DFT results

r²SCAN ΔSCF on r²SCAN+rVV10 geometries run on a-SiO2 (4.1 F/nm²), C atom (in CH3AlCl; bonded to 3 H and Al) of reacted AlMe2Cl (split into CH3AlCl (on O) and CH3 (on Si)), at a coverage of 0.69/nm² (remark: its lab check passed, but had no case like this; one small patch, and a learned potential made the glass; the surface is metastable, as it has a lower form; other products may be lower) finished: C 1s core-level binding energy (CLBE, from the surface's pre-adsorption vacuum level, aligned to one measured peak) = 289.37 eV